1. amorphous TiO₂ surface bearing 4.1 OH groups per nm², reaction aniline → aniline* (which only swaps a proton with the surface), 1.46 nm² cell: rev-vdW-DF2//r²SCAN+rVV10 (remark: not checked against measurements; one patch of a glass that a learned potential made; other bonds change too; the step only swaps a proton, and leaves the molecule whole) ΔE_r for forming the adsorbed products from the non-interacting reactants -1.06 eV
2. wurtzite ZnO (P63mc), Co on Zn's site, charge +1, spin 2, about Cs symmetry, nucleus: O with 4 Zn at 1.95 to 1.98 Å, 4.96 Å from the atom with the most spin, mean of 6 alike: HSE06 ¹⁷O A_iso -0.32 MHz, ¹⁷O anisotropic HFCC A_aniso (A∥ = A_iso + 2A_aniso) -0.22 MHz, nuclear quadrupole coupling constant of ¹⁷O -0.34 MHz, EFG asymmetry (V_xx − V_yy)/V_zz 0.38, N↑ − N↓ in the atom's Voronoi cell 0.003 electrons, p-projected spin magnetization within the atom's PAW sphere 0.003 electrons
3. gaseous SiHCl3: ωB97X-D3(BJ) permanent dipole moment 0.83 D
4. bare Cu(111), tetrakis(dimethylamido)hafnium adsorbed on a full inhibitor layer of diethyl sulfide (bound by Et2S → C4H9S* + ½ H2; 2.7 per nm²), less one molecule per cell,, 1.48 nm² cell: r²SCAN+rVV10 minimum H(molecule)–Cu(surface) distance 2.39 Å, Hf height of the precursor above the pristine layer's top heavy atom 1.8 Å, net QTAIM (Bader) charge of the adsorbed species -0.01 e
5. V_O in amorphous In-Zn-O (In:Zn = 5:1 at. ratio): r²SCAN + transition-state theory (remark: a learned potential made the glass; not checked against measurements) SD over samples of the activation energy for defect diffusion (charge +2, 100–400 °C) 0.15 eV
6. AlN(0001), with NH2 on three in four of the top Al atoms and NH3 on the rest, reaction NH2* + BuPO3H2 → O2P(OH)Bu* + NH3 (BuPO3H2 = butylphosphonic acid), 1.00 nm² cell: ωB97M-V//r²SCAN+rVV10 (remark: r2SCAN+rVV10 missed its lab check on barriers; a higher saddle may lie on the way; the polar slab has an unscreened field) activation barrier from the adsorbed state 2.83 eV, TS energy relative to separated reactants 1.82 eV
7. amorphous HfO₂ surface bearing 6.7 OH groups per nm², reaction O-H* + SiMe3(OMe) → O-SiMe3* + MeOH (SiMe3(OMe) = methoxytrimethylsilane), 1.19 nm² cell, gas at 10 Pa: transition-state theory on optB88-vdW//r²SCAN+rVV10 (remark: r2SCAN+rVV10 missed its lab check on sticking probabilities; one patch of a glass that a learned potential made) E_a(from adsorbed state, 250 °C) in the Arrhenius rate law 1.11 eV, log10 of the rate constant from the adsorbed state in s⁻¹ at 250 °C 1.0, log10 of the back-reaction rate constant in s⁻¹ at 250 °C 3.4, log10 of the reaction probability at 250 °C -6.1
8. H-passivated 4H-SiC(0001̄) with single-bilayer steps, band of the Si-H stretch of SiH3 bonded to Si (3 modes per cell) at the reacting site after the step SiH2(g) + H* → SiH3* (at a surface Si atom at a step's edge; with very narrow terraces), 2.6 nm² cell: PBEsol (remark: not checked against measurements; the product may have lower forms) out-of-plane IR intensity per cell 38 km/mol
9. tetragonal (P42/nmc) phase of ZrO₂ doped with Y on 6.25% of cation sites, with 1.56% of the O sites vacant for charge compensation, clamped to the polar phase's (111) plane at 0% biaxial strain, in its own lowest orientation, one quasi-random Zr30Y2O63 cell: r²SCAN+rVV10 density 6.020 g/cm3, effective polar vibrational mode frequency 227 cm^-1
10. Ti2CN (I41/amd), Si on N's site, an ordered alloy: r²SCAN (remark: not checked against measurements) heat of solution of silicon (references: bulk Si, N₂) 6.41 eV
11. gallium zinc oxide (amorphous, 5 Ga per 1 Zn), O atom (bonded to 3 Ga; 3.70 Å from the defect) at an O vacancy holding two H (charge 0; as two H on metals; the missing O was bonded to 2 Ga and 2 Zn; nearest metals Zn at 1.8 Å, Ga at 2.0 Å, Ga at 2.1 Å, Zn at 2.3 Å and Ga at 3.3 Å): HSE06 on r²SCAN geometries (remark: such values missed their lab check; a learned potential made the glass; the sign means little, as η is near 1) C_Q(¹⁷O) 5.92 MHz
12. amorphous form of In₂O₃, O atom (bonded to 4 In at 2.17 to 2.33 Å), defect-free, quenched sample 1: HSE06 on r²SCAN geometries (remark: such values missed their lab check; a learned potential made the glass) C_Q(¹⁷O) 2.56 MHz
13. h-BN, Auᵢ defect, in the growth that favours it most, with chemical potentials relative to the elements of 0 eV for Au: r²SCAN+rVV10 with HSE06 band edges (remark: a lower state may be missing; not checked against measurements) charge-state +1 formation energy (E_F at the VB maximum) 1.94 eV, charge-state 0 formation energy (E_F at the VB maximum) 5.11 eV, charge-state -1 formation energy (E_F at the VB maximum) 8.59 eV, charge-state -2 formation energy (E_F at the VB maximum) 14.48 eV, formation energy with the Fermi level at midgap 4.70 eV
14. BH₂OC(CH₃)(CHC(CH₃)(O))* → BHOC(CH₃)(CHC(CH₃)(O))* + H* on Rh(211): RPBE//rev-vdW-DF2 (remark: not checked against measurements; a bond is so stretched that an adsorbate may be little more than its pieces) reaction energy for separately adsorbed reactants and products -0.39 eV
15. anatase TiO2 with 2 Ga for Ti and 1 Mo for Ti in 16 formula units, lowest arrangement found, stress-free, space group P-4m2: r²SCAN+rVV10 (remark: not checked against measurements) largest deviation of O from its ideal lattice site 0.07 Å
16. hexagonal AlTi₂C (#194), O at a vacancy trap on the Al sublattice: RPBE on rescaled r²SCAN geometries (remark: not checked against measurements) log10 of the vacancy concentration per host atom required to trap 50% of the O at 100 °C -8.7, log10 of the vacancy concentration per host atom required to trap 50% of the O at 400 °C -5.2, log10 of the vacancy concentration per host atom required to trap 50% of the O at 800 °C -3.6
17. the intermediate in the aqueous cleavage of the P-O bond of PO(OH)2-OSi(OH)3 (a cluster model of phosphosilicate glass) by HF2⁻, 3 further explicit waters, etchant at 1 mol/L, associative path; at this point: adduct: B3LYP-D4/C-PCM d(P–O) for the bond to the leaving group 1.680 Å, new P–F bond length 1.772 Å, angle between the newly formed bond and the leaving-group bond 171 degrees
18. the gas-phase reaction MoOBr4 → MoOBr3 + Br: a collision-limit estimate on ωB97M(2)//PBE0-D3(BJ) with Lindemann falloff (remark: not checked against measurements) lg(k_upper / s⁻¹) at 300 °C, 100 Pa of N₂ 2.1
19. an isolated pair of neutral Na and Ar atoms, lowest electronic state found, relative to the separate atoms: scalar-relativistic ωB97M-V (remark: not checked against measurements) two-body interaction energy at 2.6 Å separation 0.286 eV, two-body interaction energy at 2.8 Å separation 0.192 eV, two-body interaction energy at 3 Å separation 0.136 eV, two-body interaction energy at 3.25 Å separation 0.092 eV
20. rutile SnO₂ (#136), Ag_Sn defect, in its lowest form at each charge: DD-r²SCAN (remark: not checked against measurements) acceptor level (0/1-) above E_v 1.88 eV, rate of change with pressure of E_T − E_V for the (0/-1) level 29 meV/GPa, pressure coefficient of the energy separation from the (0/-1) level up to the CBM 24 meV/GPa
21. the reaction Cu(C2H5)* → Cu* + C2H5* on Al-terminated θ-CuAl2(001): r²SCAN+rVV10//rev-vdW-DF2 (remark: this method puts whole depositions too far uphill; the surface itself rearranges) reaction energy for separately adsorbed reactants and products -0.23 eV
22. aqueous equilibrium [Hf(H2O)8]⁴⁺ ⇌ [Hf(OH)(H2O)7]³⁺ + H⁺: ωB97M-V/SMD//B3LYP-D4 with 12 explicit outer waters (remark: this method missed its lab check; the method's mean absolute error on like measurements is 1.6 log units) acidity constant pK_a at 25 °C 1.2, standard Gibbs energy of reaction (Δ_rG°) at 25 °C 6.9 kJ/mol
23. unsupported (1̄11) nanosheet comprising 10 cationic layers of m-ZrO₂ (P21/c), bare: one-shot HSE06 on r²SCAN+rVV10 orbitals and geometries (remark: not checked against measurements; the k-mesh can miss a band edge) ionisation energy (mean of both faces) 7.60 eV, depth of the conduction band minimum below the vacuum level, averaged over both faces 2.57 eV, theoretical energy band gap (counting any surface states) 5.03 eV
24. thermal ALD of Ni2Si on Ni-terminated δ-Ni2Si(100) (axes b < a < c) from NiCp2, then SiH4, doses: 10 Pa for 2 s then 100 Pa for 10 s, with 5 s purges: a mean-field microkinetic model on r²SCAN+rVV10//rev-vdW-DF2 (worse than guessing on published processes) (remark: this model missed its lab check; the model has no sink for the precursor's carbon, so any that stays limits growth; saturation is unsure, as dense layers rebuild the surface; no growth of Ni2Si, with solid C favoured; that may be false, as this functional puts deposition too far uphill; not yet steady) net Ni GPC at 400 °C 0.00 atoms/nm², net Si GPC at 400 °C 0.0051 atoms/nm²